First-principles data

Crystal; Method; E_f [eV/atom]
L12 Pt₃Zn; DFT-r2SCAN; -0.36